DFT results

Boltzmann equation in r²SCAN predicts that K<sub>2</sub>Sn<sub>3</sub>O<sub>7</sub> (Pnma) has a wave-like tunneling fraction of the lattice thermal conductivity at room temperature from the Boltzmann transport equation with r2SCAN of 6.20 % and a mean relative phonon linewidth at room temperature (r2SCAN) of 1.7 %.